First-principles data

Na3 O9 Sb2 Ta1 in No. 164
functional: SevenNet-l3i5 (machine-learned potential)
formation energy: -1.89 eV/atom

Al4 Ba1 Ge4 Zr1 in No. 10
functional: r²SCAN
remark: doubtful: it includes the strain energy of another functional's geometry
formation energy: -0.27 eV/atom

Ag1 Sb1 Se1 Te1 in No. 119
functional: LDA
remark: doubtful: it includes the strain energy of another functional's geometry
formation energy: -0.02 eV/atom

rhombohedral aluminium carbide
functional: WC
remark: doubtful: it includes the strain energy of another functional's geometry
formation energy: -0.11 eV/atom
expt.: formation enthalpy -209 kJ/mol (298 K)

chromium sulfur bromide in No. 59, 2D slab, 1L nanosheet
functional: rev-vdW-DF2
formation energy: -0.86 eV/atom

tetragonal lithium indium oxide
functional: PBE
remark: doubtful: it includes the strain energy of another functional's geometry
formation energy: -1.68 eV/atom

Co1 Ir1 Ni2 Si8 in No. 12
functional: PBE
remark: doubtful: it includes the strain energy of another functional's geometry
formation energy: -0.41 eV/atom

palladium diphosphide in No. 15
functional: PET-OMat-S (machine-learned potential)
formation energy: -0.45 eV/atom

Ce2 O8 Si1 Sn1 in No. 119
functional: PBE
formation energy: -2.70 eV/atom

Sc3AlN4 in R-3m
functional: PW91
remark: doubtful: it includes the strain energy of another functional's geometry
formation energy: -1.98 eV/atom

In8P3As2Sb3 in Pm
functional: PET-OMAD-S (machine-learned potential)
formation energy: -0.12 eV/atom

alpha-NaFeO2-type SrHfN2
functional: PW91
remark: doubtful: it includes the strain energy of another functional's geometry
formation energy: -1.65 eV/atom

ordered InSe0.875S0.125 in No. 6
functional: BLYP+D3
remark: doubtful: it includes the strain energy of another functional's geometry
formation energy: -0.65 eV/atom

indium(I) bromide in No. 63
functional: r²SCAN
remark: doubtful: it includes the strain energy of another functional's geometry
formation energy: -0.85 eV/atom
expt.: formation enthalpy -175 kJ/mol (298 K)

NaAgTiWO6 in R3
functional: PBEsol
formation energy: -2.14 eV/atom

Ca1 F4 Hf2 O4 Sr1 in No. 6
functional: LDA
remark: doubtful: it includes the strain energy of another functional's geometry
formation energy: -3.89 eV/atom